Relaxed structures from a DFT study of a Si vacancy near the interface of SiO2 on relaxed Si0.5Ge0.5(001)

They can include metastable forms and reference structures, such as a clean host or a free molecule. Learned potentials proposed many of the starting structures, and made any amorphous part.

A periodic cell (Ge47H4O72Si88, charge -1, net moment 1 μB), relaxed in HSE06:
211
Lattice="11.1006 0 0 0 11.1006 0 0.0499 0.6202 30.3851" pbc="T T T"
O 3.045 0.279 0.233
O 10.446 5.492 0.187
O 0.325 0.101 0.424
Si 1.606 1.106 0.55
Ge 6.454 1.15 0.568
Ge 1.686 7.327 0.582
O 4.822 9.379 0.681
Si 4.71 4.78 0.775
Si 6.615 6.336 0.789
Si 9.646 4.271 0.908
Si 10.132 10.273 0.867
Si 5.688 8.411 1.725
Si 2.871 5.736 1.934
Si 8.283 0.189 1.952
Ge 0.237 2.772 1.966
Ge 5.441 2.849 2.036
Ge 0.197 8.59 2.095
Si 8.243 5.537 2.32
Ge 3.802 1.33 3.249
Si 6.999 9.779 3.244
Si 1.506 4.32 3.318
Ge 4.223 7.193 3.289
Ge 9.694 1.57 3.377
Ge 9.738 7.124 3.361
Si 1.614 10.044 3.425
Si 6.889 4.122 3.548
Ge 5.509 0.094 4.591
Si 2.811 2.942 4.741
Ge 0.044 5.663 4.706
Si 8.351 8.508 4.729
Ge 11.105 0.105 4.76
Ge 5.515 5.668 4.755
Si 2.86 8.56 4.75
Si 8.372 2.91 4.86
Ge 6.962 1.44 6.098
Ge 1.409 1.571 6.128
Ge 1.474 7.093 6.088
Ge 6.995 7.075 6.107
Si 4.209 9.878 6.134
Si 9.694 9.853 6.143
Si 4.12 4.308 6.152
Si 9.738 4.328 6.154
Ge 5.587 2.937 7.481
Ge 0.028 2.965 7.545
Si 2.776 5.672 7.523
Si 8.355 5.68 7.51
Ge 0.041 8.499 7.498
Ge 5.598 8.51 7.511
Si 2.802 11.235 7.484
Si 8.332 11.189 7.526
Ge 4.153 1.545 8.889
Ge 9.698 1.527 8.895
Si 1.431 4.325 8.924
Si 6.999 4.302 8.887
Ge 4.156 7.094 8.88
Ge 9.707 7.094 8.901
Si 1.457 9.872 8.89
Si 6.988 9.86 8.922
Si 2.809 2.971 10.281
Si 8.362 2.95 10.277
Ge 5.569 5.672 10.262
Ge 11.105 5.665 10.297
Si 2.808 8.504 10.281
Si 8.336 8.507 10.284
Ge 0.042 11.232 10.29
Ge 5.581 11.242 10.293
Si 9.696 9.866 11.641
Ge 1.462 1.577 11.692
Ge 7.008 1.573 11.692
Si 4.156 4.33 11.666
Si 9.7 4.296 11.687
Ge 1.443 7.068 11.665
Ge 6.969 7.092 11.672
Si 4.173 9.87 11.661
Si 8.321 5.66 13.035
Ge 11.082 8.478 12.992
Si 2.853 11.251 13.036
Ge 0.042 2.995 13.11
Ge 5.605 3.04 13.06
Si 2.78 5.638 13.077
Ge 5.545 8.501 13.081
Si 8.378 11.235 13.051
Si 1.399 9.878 14.275
Ge 4.263 1.575 14.428
Ge 9.716 7.003 14.409
Si 7.036 9.845 14.409
Ge 9.711 1.571 14.47
Si 6.944 4.437 14.513
Ge 4.073 7.087 14.465
Si 1.46 4.316 14.563
Si 2.622 8.517 15.733
Si 8.328 3.025 15.807
Si 8.398 8.47 15.761
Ge 0.093 11.217 15.769
Ge 5.724 11.24 15.815
Si 2.828 2.864 15.893
Ge 0.059 5.744 15.961
Ge 5.518 5.834 15.953
Ge 3.751 10.255 16.86
Si 2.019 0.849 16.977
Si 10.198 9.418 16.956
Si 0.831 7.758 17.102
Si 7.137 1.564 17.168
Si 4.215 4.263 17.238
Si 6.96 7.323 17.24
Ge 9.825 4.161 17.32
H 10.809 3.092 17.821
O 8.343 0.94 18.125
O 7.652 6.221 18.206
O 6.375 8.474 18.272
H 3.933 9.873 18.323
Si 5.486 2.644 18.402
O 3.264 5.064 18.362
O 9.812 9.874 18.499
O 1.834 0.75 18.641
O 4.319 1.565 18.811
O 1.044 7.656 18.754
Si 8.8 5.468 19.047
Si 8.914 11.004 19.222
O 0.868 5.195 19.538
Si 2.89 1.558 19.563
O 2.216 3.006 19.638
Si 2.349 4.584 19.61
O 9.827 6.604 19.606
O 6.145 3.124 19.804
Si 0.322 6.69 19.832
Si 6.542 9.083 19.761
O 7.608 10.286 19.863
O 9.834 0.668 20.337
O 8.089 4.781 20.339
O 5.104 9.632 20.298
Si 6.657 4.227 20.845
O 7.007 7.921 20.804
O 5.534 5.387 20.907
O 2.96 5.013 21.033
O 3.865 7.437 21.028
O 3.181 1.047 21.054
O 0.642 7.137 21.347
Si 4.162 5.933 21.541
Si 4.301 8.914 21.516
Si 10.433 11.43 21.813
O 3.012 9.743 21.992
O 0.937 11.467 22.046
O 9.984 9.909 22.058
Si 2.531 11.276 22.236
O 6.834 3.496 22.26
Si 6.804 7.934 22.412
O 5.394 8.699 22.712
O 9.771 1.295 22.914
Si 0.5 6.902 22.936
O 6.828 6.447 23.015
O 7.987 8.694 23.132
O 4.168 5.88 23.151
O 10.975 5.458 23.285
Si 9.503 9.102 23.353
O 10.563 7.936 23.588
O 3.097 0.612 23.686
O 1.919 7.081 23.671
Si 6.508 3.072 23.777
O 5.164 2.201 23.869
Si 9.265 1.98 24.284
O 7.664 2.087 24.291
O 9.889 3.439 24.34
Si 3.196 6.375 24.349
Si 7.096 5.918 24.525
Si 10.09 5 24.561
Si 4.063 1.398 24.733
O 6.434 4.44 24.657
O 8.689 5.786 24.678
O 9.404 9.968 24.674
O 2.799 5.079 25.199
O 3.934 7.44 25.305
O 3.165 2.505 25.467
O 9.696 1.2 25.628
O 6.497 7.001 25.575
O 10.876 5.253 25.935
O 0.545 10.555 25.908
Si 10.038 10.75 25.893
O 4.741 11.558 25.878
Si 3.177 3.912 26.235
Si 5.175 7.598 26.337
O 5.24 9.152 26.805
O 4.569 4.183 26.995
O 2.853 10.286 27.086
Si 4.447 10.541 27.133
O 9.434 10.158 27.267
Si 1.382 10.87 27.261
O 2.063 3.849 27.362
O 1.257 1.353 27.508
Si 10.607 5.083 27.515
O 4.971 6.69 27.654
O 9.103 5.576 27.862
O 10.766 3.524 27.984
Si 1.124 2.823 28.149
Si 5.159 5.151 28.146
O 6.706 4.705 28.276
O 0.58 6.04 28.265
O 0.664 10.093 28.475
Si 10.202 9.664 28.608
O 4.761 11.117 28.628
O 10.206 8.082 28.85
Si 7.982 5.369 29.01
Si 0.175 7.023 29.496
H 7.079 2.314 29.643
O 4.423 5.011 29.572
O 1.6 2.762 29.67
O 7.43 6.753 29.685
O 9.499 10.401 29.843
O 8.622 4.373 30.135
Si 4.618 11.416 30.273
H 2.755 8.902 30.357

A periodic cell (Ge47H4O72Si88, charge -2), relaxed in HSE06:
211
Lattice="11.1006 0 0 0 11.1006 0 0.0499 0.6202 30.3851" pbc="T T T"
O 10.459 5.441 0.136
O 3.061 0.182 0.187
O 0.337 0.12 0.412
Ge 6.465 1.173 0.578
Ge 1.667 7.336 0.593
O 4.88 9.351 0.637
Si 1.678 1.047 0.675
Si 4.727 4.8 0.774
Si 6.625 6.341 0.785
Si 9.651 4.257 0.916
Si 10.15 10.289 0.864
Si 5.711 8.405 1.723
Si 2.867 5.738 1.921
Si 8.291 0.202 1.952
Ge 0.219 2.76 1.997
Ge 5.499 2.909 2.048
Ge 0.171 8.587 2.108
Si 8.252 5.548 2.313
Ge 3.773 1.431 3.084
Si 6.987 9.802 3.238
Si 1.487 4.339 3.317
Ge 9.709 7.143 3.339
Ge 4.204 7.213 3.278
Si 1.619 10.092 3.282
Ge 9.677 1.569 3.405
Si 6.915 4.157 3.55
Ge 5.44 0.142 4.507
Si 2.821 2.958 4.703
Ge 0.02 5.689 4.691
Ge 5.5 5.683 4.74
Si 8.333 8.526 4.723
Si 2.789 8.597 4.687
Ge 0.009 11.162 4.718
Si 8.358 2.918 4.873
Ge 6.917 1.437 6.066
Ge 1.402 1.567 6.074
Si 4.101 4.322 6.137
Si 9.732 4.34 6.147
Ge 1.467 7.109 6.066
Ge 6.977 7.09 6.095
Si 4.171 9.896 6.071
Si 9.678 9.874 6.132
Ge 5.568 2.946 7.462
Ge 0.032 2.964 7.514
Si 2.758 5.683 7.508
Si 8.34 5.691 7.498
Ge 0.025 8.508 7.479
Ge 5.567 8.538 7.472
Si 2.785 11.244 7.452
Si 8.3 11.2 7.506
Ge 9.682 1.539 8.866
Ge 4.132 1.552 8.87
Si 1.421 4.326 8.909
Si 6.982 4.309 8.871
Ge 4.138 7.114 8.857
Ge 9.693 7.105 8.887
Si 1.442 9.883 8.87
Si 6.961 9.869 8.904
Ge 5.551 5.686 10.24
Si 2.795 2.974 10.272
Si 8.35 2.959 10.261
Ge 11.091 5.668 10.28
Si 2.792 8.518 10.268
Si 8.315 8.516 10.268
Ge 0.023 11.241 10.268
Ge 5.559 11.25 10.28
Si 9.681 9.874 11.625
Ge 1.446 1.579 11.681
Ge 6.995 1.578 11.676
Si 4.144 4.34 11.651
Si 9.687 4.302 11.676
Ge 1.43 7.074 11.651
Ge 6.953 7.098 11.659
Si 4.155 9.879 11.654
Ge 5.594 3.049 13.047
Si 8.307 5.666 13.026
Ge 11.066 8.484 12.979
Si 8.364 11.239 13.04
Si 2.836 11.256 13.033
Ge 0.029 2.999 13.099
Si 2.769 5.645 13.068
Ge 5.53 8.508 13.072
Si 1.384 9.878 14.272
Ge 4.251 1.584 14.421
Ge 9.702 7.01 14.402
Si 7.023 9.849 14.403
Ge 9.7 1.573 14.46
Si 6.933 4.441 14.506
Ge 4.062 7.092 14.462
Si 1.448 4.322 14.554
Si 2.609 8.519 15.733
Si 8.316 3.027 15.799
Si 8.383 8.473 15.761
Ge 0.08 11.22 15.768
Ge 5.714 11.247 15.809
Si 2.815 2.871 15.889
Ge 0.048 5.75 15.953
Ge 5.51 5.84 15.952
Ge 3.742 10.259 16.857
Si 2.009 0.854 16.973
Si 10.188 9.417 16.954
Si 0.82 7.757 17.107
Si 7.132 1.566 17.166
Si 4.21 4.262 17.233
Ge 9.818 4.161 17.309
Si 6.954 7.324 17.25
H 10.804 3.094 17.811
O 8.338 0.944 18.127
O 7.653 6.221 18.213
O 6.375 8.463 18.302
H 3.925 9.876 18.322
Si 5.479 2.643 18.396
O 3.274 5.061 18.375
O 9.796 9.868 18.5
O 1.825 0.757 18.64
O 4.318 1.556 18.809
O 1.032 7.649 18.763
Si 8.798 5.456 19.047
Si 8.908 11.004 19.22
O 0.876 5.183 19.543
Si 2.892 1.55 19.562
Si 2.361 4.581 19.622
O 9.827 6.582 19.622
O 2.23 3.003 19.658
O 6.118 3.134 19.805
Si 0.322 6.674 19.84
Si 6.547 9.082 19.786
O 7.6 10.298 19.871
O 9.837 0.662 20.333
O 8.084 4.765 20.337
O 5.107 9.619 20.33
Si 6.649 4.224 20.849
O 7.036 7.938 20.84
O 5.541 5.398 20.928
O 3.182 1.027 21.05
O 2.966 5.014 21.046
O 3.869 7.434 21.089
O 0.647 7.107 21.359
Si 4.168 5.923 21.577
Si 4.315 8.912 21.561
Si 10.433 11.413 21.808
O 3.03 9.746 22.038
O 9.986 9.889 22.043
O 0.937 11.454 22.046
Si 2.532 11.279 22.249
O 6.818 3.486 22.261
Si 6.831 7.942 22.449
O 5.419 8.702 22.748
O 9.766 1.273 22.908
O 6.86 6.449 23.036
Si 0.516 6.88 22.952
O 4.176 5.833 23.186
O 8.007 8.704 23.187
O 10.995 5.442 23.328
Si 9.535 9.103 23.365
O 10.587 7.929 23.59
O 3.083 0.649 23.692
O 1.94 7.06 23.675
Si 6.502 3.069 23.783
O 5.12 2.264 23.897
O 7.618 2.014 24.256
Si 9.224 1.963 24.262
O 9.77 3.453 24.264
Si 3.2 6.344 24.38
Si 10.086 4.977 24.586
Si 7.136 5.926 24.55
O 6.511 4.432 24.67
O 8.731 5.843 24.724
O 9.499 9.998 24.666
Si 4.043 1.421 24.757
O 2.772 5.065 25.241
O 3.943 7.418 25.317
O 3.134 2.497 25.523
O 9.682 1.232 25.622
O 6.508 7.003 25.585
O 0.589 10.665 25.944
Si 10.08 10.794 25.906
O 4.747 11.562 25.865
O 10.884 5.098 25.966
Si 3.173 3.91 26.29
Si 5.185 7.597 26.348
O 5.25 9.157 26.785
O 4.597 4.2 26.977
O 2.878 10.307 27.117
Si 4.473 10.552 27.138
O 9.463 10.17 27.256
Si 1.414 10.904 27.326
O 2.12 3.853 27.472
O 1.31 1.371 27.647
Si 10.637 5.049 27.564
O 4.987 6.697 27.666
O 9.126 5.537 27.874
O 10.839 3.533 28.137
Si 5.181 5.153 28.151
O 0.589 6.091 28.218
Si 1.202 2.836 28.311
O 6.727 4.707 28.261
O 0.678 10.062 28.479
Si 10.207 9.67 28.616
O 4.833 11.128 28.612
O 10.183 8.089 28.864
Si 7.995 5.357 29.023
Si 0.175 7.032 29.49
H 7.09 2.295 29.634
O 4.443 5.005 29.569
O 7.444 6.75 29.677
O 1.708 2.776 29.818
O 9.507 10.439 29.828
O 8.608 4.359 30.153
Si 4.654 11.402 30.27
H 2.728 8.918 30.365

A periodic cell (Ge94H8O144Si177, charge +2), relaxed in HSE06:
423
Lattice="11.1006 11.1006 0 -11.1006 11.1006 0 0.0499 0.6202 30.3851" pbc="T T T"
O -0.602 5.447 0.089
O -0.655 16.683 0.158
O -0.134 11.479 0.317
O -0.136 0.277 0.362
O 5.363 9.196 0.42
O -5.88 9.356 0.437
Ge 1.696 7.307 0.461
O 3.531 10.964 0.457
Ge 6.625 12.277 0.507
Ge -4.235 12.386 0.532
Ge 1.671 18.461 0.49
Si 4.69 4.852 0.696
Si -4.452 6.327 0.715
Si 4.701 15.924 0.699
Si 9.864 10.23 0.771
Si -1.114 10.261 0.793
Si 0.975 12.59 0.79
Si -4.469 17.434 0.752
Si -1.521 4.396 0.916
Si -1.555 15.587 0.938
Si 1.033 1.191 1.003
Si -5.291 8.344 1.693
Si 5.848 8.327 1.72
Si 2.717 11.449 1.823
Si 2.85 5.757 1.899
Ge 0.144 8.56 1.921
Ge -5.499 14.065 1.872
Ge 5.627 14.062 1.9
Si 2.851 16.881 1.867
Ge 0.047 19.669 1.916
Si 8.211 11.279 2.026
Ge -0.049 2.951 2.099
O -9.201 11.322 2.055
Si -2.768 11.26 2.081
Ge -0.096 14.166 2.106
Si -2.853 5.668 2.299
Si -2.908 16.777 2.339
Ge 4.223 7.218 3.23
Ge -6.91 7.266 3.202
Si -9.755 10.138 3.18
Si 1.454 4.383 3.293
Ge -1.351 7.201 3.344
Si -4.097 9.751 3.259
Si 6.973 9.767 3.297
Si 1.551 9.915 3.289
Ge 4.123 12.735 3.284
Si 1.471 15.518 3.307
Ge -1.387 18.307 3.395
Ge -1.459 12.719 3.484
Ge 9.541 12.718 3.454
Si 6.921 15.331 3.514
Ge -6.723 12.907 3.579
Si -4.166 15.297 3.583
Si -8.293 8.738 4.555
Ge 5.527 11.214 4.633
Ge -0.065 0.183 4.739
Ge 0.036 5.725 4.713
Ge 5.496 5.721 4.741
Ge -5.602 5.753 4.699
Si 2.854 8.558 4.709
Ge -5.502 11.139 4.69
Ge 0.067 11.239 4.7
Si 2.79 14.133 4.709
Ge 0.046 16.853 4.716
Si 2.744 3.061 4.778
Si -2.72 8.542 4.758
Si 8.344 8.562 4.785
Si -2.819 2.978 4.91
Si -2.762 14.049 4.933
Ge 1.462 18.351 6.016
Ge 1.399 1.574 6.119
Si -1.384 4.375 6.143
Ge -4.113 7.108 6.095
Ge 1.459 7.144 6.09
Ge 6.989 7.103 6.124
Si -6.976 9.913 6.112
Si -1.369 9.914 6.117
Si 4.158 9.916 6.11
Ge 6.914 12.597 6.148
Ge 1.445 12.696 6.096
Si 4.109 15.501 6.113
Si 4.127 4.396 6.182
Si 9.682 9.919 6.165
Ge -4.143 12.621 6.205
Si -1.355 15.492 6.159
Ge 0.018 3.009 7.523
Si -2.759 5.716 7.516
Si 2.751 5.735 7.542
Ge -5.537 8.545 7.474
Ge 0.027 8.541 7.506
Ge 5.566 8.553 7.493
Si -2.736 11.215 7.54
Si -8.317 11.276 7.508
Si 2.794 11.268 7.497
Si 8.32 11.254 7.544
Ge -5.569 14.087 7.536
Ge 0.038 14.095 7.51
Ge 5.528 14.101 7.489
Si -2.753 16.811 7.528
Si 2.761 16.881 7.463
Ge 0.024 19.662 7.507
Si -4.121 4.336 8.88
Si 1.418 4.355 8.916
Ge -1.409 7.13 8.902
Ge 4.151 7.14 8.89
Si -9.662 9.908 8.907
Si -4.129 9.885 8.892
Si 1.441 9.905 8.893
Si 6.971 9.894 8.905
Ge -6.977 12.675 8.928
Ge -1.388 12.678 8.894
Ge 4.13 12.69 8.9
Ge 9.7 12.676 8.9
Si -4.108 15.437 8.904
Si 1.431 15.489 8.869
Ge -1.399 18.234 8.905
Ge 4.144 18.239 8.874
Si -2.755 2.986 10.278
Si 2.777 3.005 10.3
Ge -0.008 5.693 10.294
Si -8.305 8.534 10.287
Si -2.792 8.534 10.279
Si 2.787 8.535 10.289
Si 8.313 8.54 10.28
Ge -5.515 11.265 10.293
Ge 0.034 11.26 10.296
Ge 5.573 11.277 10.287
Si -2.747 14.072 10.283
Si 2.78 14.123 10.267
Ge -5.543 16.809 10.27
Ge 0.004 16.79 10.283
Ge 5.558 16.81 10.256
Ge 0.032 22.373 10.302
Si -1.424 9.891 11.632
Si 4.162 9.9 11.65
Si -1.418 20.994 11.634
Si -1.412 4.326 11.684
Ge -4.145 7.118 11.676
Ge 1.433 7.086 11.669
Si -6.932 9.894 11.659
Ge -9.658 12.707 11.712
Ge -4.095 12.688 11.699
Ge 1.444 12.716 11.687
Ge 7.003 12.694 11.691
Si -1.403 15.421 11.677
Si -6.955 15.46 11.666
Si 4.145 15.463 11.652
Ge -4.141 18.22 11.677
Ge 1.438 18.185 11.666
Si -2.786 5.686 13.036
Ge -0.041 8.493 12.988
Si -8.252 11.273 13.035
Si 2.839 11.275 13.025
Ge 5.59 14.164 13.049
Si -2.787 16.775 13.027
Ge -0.038 19.592 12.985
Ge 0.017 3.018 13.121
Si 2.772 5.658 13.087
Ge -5.571 8.52 13.088
Ge 5.519 8.521 13.077
Si -2.729 11.245 13.061
Si 8.371 11.251 13.052
Ge 0.021 14.111 13.114
Ge -5.508 14.159 13.059
Si 2.778 16.756 13.083
Si 1.389 9.887 14.263
Si 1.392 20.989 14.26
Ge -1.393 7.017 14.421
Si -4.07 9.849 14.416
Si 7.024 9.85 14.394
Ge -6.842 12.688 14.431
Ge 4.251 12.691 14.414
Ge -1.398 18.108 14.405
Ge 4.061 7.107 14.476
Ge -1.396 12.675 14.478
Ge 9.7 12.68 14.477
Si -4.16 15.549 14.507
Si 6.938 15.554 14.501
Ge 4.068 18.203 14.476
Si 1.45 4.331 14.564
Si 1.453 15.425 14.555
Si 2.6 8.529 15.743
Si 2.608 19.633 15.73
Si -2.72 8.469 15.782
Ge -5.383 11.246 15.816
Ge 0.086 11.208 15.767
Ge 5.711 11.246 15.788
Si -2.783 14.133 15.806
Si 8.314 14.142 15.802
Si -2.736 19.561 15.754
Ge 0.083 22.312 15.761
Si -8.277 13.977 15.889
Si 2.823 13.971 15.884
Ge 0.046 5.746 15.973
Ge 5.513 5.843 15.957
Ge 0.041 16.838 15.954
Ge 5.522 16.942 15.96
Ge 3.752 10.264 16.85
Ge -7.355 10.264 16.86
Si -0.927 20.5 16.927
Si -0.909 9.41 16.966
Si 2.015 11.95 16.959
Si -9.09 11.958 16.954
Si 0.818 7.75 17.134
Si 7.126 12.663 17.142
Si 0.811 18.853 17.081
Si -3.963 12.667 17.17
Si -6.876 15.359 17.239
Si 4.228 15.352 17.226
Ge -1.274 4.147 17.323
Si -4.14 7.309 17.278
Si 6.95 7.312 17.27
Ge -1.272 15.243 17.32
H -0.284 3.066 17.778
H -0.279 14.168 17.78
O 8.353 12.02 18.049
O -2.75 12.034 18.104
O -3.426 6.197 18.214
O -3.436 17.288 18.189
O -4.724 8.436 18.328
O 6.372 8.423 18.339
H -7.168 9.877 18.323
H 3.951 9.881 18.31
O 3.297 16.168 18.347
O 3.299 5.062 18.373
Si -5.618 13.731 18.405
Si 5.477 13.717 18.394
O -1.305 9.862 18.5
O -1.356 20.914 18.463
O 1.82 11.833 18.615
O -9.287 11.862 18.61
O 1.024 18.749 18.729
O 1.032 7.63 18.785
O -6.778 12.627 18.767
O 4.315 12.627 18.786
Si -2.292 5.432 19.068
Si -2.303 16.535 19.052
Si -2.201 10.998 19.217
Si 8.879 10.98 19.168
O 0.894 5.148 19.503
Si -8.2 12.627 19.536
Si 2.884 12.633 19.539
O 0.89 16.269 19.47
Si 2.386 4.569 19.619
O -1.258 6.546 19.649
O 2.234 14.091 19.583
Si 2.372 15.667 19.58
O -1.268 17.658 19.613
O 2.278 2.989 19.652
Si -4.541 9.061 19.813
Si 6.526 9.086 19.809
O 7.545 10.334 19.822
O -5.015 14.221 19.827
O 6.112 14.208 19.798
Si 0.333 17.75 19.798
Si 0.34 6.626 19.857
O -3.513 10.298 19.858
O -3.007 4.717 20.338
O 5.065 9.581 20.331
O 9.838 11.723 20.256
O -1.281 11.757 20.33
O -3.03 15.846 20.331
O -5.98 9.579 20.372
O -4.015 7.93 20.863
O 7.062 8.012 20.914
Si -4.454 15.298 20.87
Si 6.658 15.278 20.854
O 5.57 16.471 20.942
O 2.968 5.013 21.044
O -7.918 12.055 21.002
O 3.148 12.123 21.031
O 2.979 16.073 21.011
O -5.555 16.469 21.009
O 3.863 18.495 21.095
O 3.896 7.409 21.238
O 0.702 18.15 21.311
O 0.693 6.989 21.388
Si -6.772 8.858 21.594
Si 4.303 8.923 21.61
Si 4.176 16.979 21.557
Si 4.165 5.877 21.656
Si 10.419 11.327 21.718
Si -0.7 11.389 21.803
O -1.141 20.897 21.93
O 2.99 9.744 22.038
O -1.108 9.846 22.016
O -10.182 11.362 21.972
O -8.034 9.715 22.103
O 0.898 11.468 22.054
Si -8.59 11.237 22.205
Si 2.493 11.277 22.229
O -4.246 14.55 22.275
O 6.821 14.509 22.252
Si -4.227 7.902 22.47
Si 6.826 8.041 22.519
O -5.673 8.593 22.778
O 5.423 8.822 22.798
O 9.731 12.271 22.819
O -1.418 12.315 22.906
Si 0.523 17.896 22.889
O -4.108 6.397 23.037
Si 0.536 6.803 22.983
O -4.312 17.637 23.088
O -3.109 8.734 23.236
O 4.182 16.862 23.169
O 4.102 5.687 23.265
O 8.007 8.771 23.304
Si -1.551 9.054 23.336
O -0.079 16.446 23.266
Si -1.522 20.157 23.301
O 0.004 5.356 23.453
O -0.576 7.814 23.524
O -0.568 18.9 23.481
O -8.115 11.824 23.638
O 3.043 11.758 23.67
O 1.925 18.104 23.656
O 1.932 7.049 23.753
Si 6.529 14.089 23.776
Si -4.612 14.168 23.794
O 5.112 13.349 23.933
O -6.031 13.415 23.901
O -1.418 3.402 24.081
O 7.614 12.988 24.244
Si 9.222 12.986 24.161
Si -1.92 13.025 24.258
O -3.528 13.097 24.317
O -1.351 14.507 24.272
Si 3.186 17.373 24.336
Si 3.165 6.278 24.449
Si -3.868 5.841 24.541
Si -1.02 16.039 24.516
Si -3.963 17.031 24.546
Si -0.983 4.832 24.614
O -1.273 21.069 24.57
O -1.449 9.925 24.654
Si 4.011 12.494 24.736
Si -7.137 12.557 24.692
O -4.593 15.54 24.666
O 6.604 15.453 24.663
O -2.363 16.919 24.653
O -2.282 5.773 24.829
O 2.741 16.108 25.215
O 3.974 7.353 25.335
O 3.944 18.43 25.29
O 2.695 5.068 25.415
O 9.82 12.326 25.516
O -4.553 6.9 25.568
O -1.416 12.289 25.608
O 3.11 13.541 25.561
O -8.004 13.578 25.589
O -6.442 11.493 25.727
O -4.544 18.059 25.665
Si 10.262 10.81 25.826
O 4.679 11.488 25.831
Si -0.973 10.77 25.891
O -0.23 16.211 25.911
O -0.234 4.672 26.039
O 0.769 21.795 26.033
O 0.634 10.661 26.05
Si -5.885 7.507 26.262
Si 3.16 14.975 26.269
Si 3.168 3.871 26.385
Si 5.208 7.56 26.353
O -5.801 9.087 26.638
O 5.251 9.117 26.791
O 4.595 15.288 26.942
Si -6.546 10.472 26.966
O -6.452 15.268 26.96
O 9.552 10.203 27.148
Si 4.487 10.513 27.116
O -1.651 10.163 27.236
O 2.896 10.279 27.324
O -8.091 10.29 27.397
Si 1.428 10.899 27.438
Si -9.591 10.878 27.455
O 2.143 14.955 27.497
Si -0.485 16.131 27.489
Si -0.415 4.855 27.623
O -6.085 6.693 27.646
O 2.304 3.755 27.738
O 4.989 6.687 27.702
O -9.644 12.431 27.817
O 1.365 12.467 27.755
O -1.927 5.365 27.919
O -1.984 16.644 27.852
O 0.599 6.023 28.137
O -0.299 14.609 28.052
Si -5.921 16.241 28.125
Si 5.164 16.244 28.102
O 0.576 17.128 28.214
Si 1.175 13.962 28.29
O -4.383 15.792 28.328
O 6.7 15.774 28.292
O -0.09 3.471 28.449
O -5.819 11.086 28.35
O 5 11.139 28.541
Si -0.923 20.773 28.533
Si 1.366 2.742 28.559
Si -0.947 9.644 28.588
O 0.608 10.122 28.604
O 0.658 21.187 28.578
O -0.909 19.183 28.736
O -0.903 8.052 28.777
Si -3.115 5.32 29.004
Si -3.108 16.508 28.991
Si 0.183 6.991 29.369
Si 0.162 18.149 29.397
O 4.41 4.977 29.547
O 4.4 16.121 29.525
O -3.62 6.758 29.628
H 7.397 13.39 29.645
H -3.589 13.501 29.608
O 9.319 10.334 29.728
O -3.639 17.906 29.661
O -1.773 10.298 29.82
O 1.572 13.977 29.85
Si -5.465 11.212 29.894
O 1.876 2.452 30.095
O -2.558 4.394 30.229
Si 5.038 11.266 30.174
O -2.51 15.559 30.185
H 2.791 8.91 30.325
H 2.748 20.097 30.372
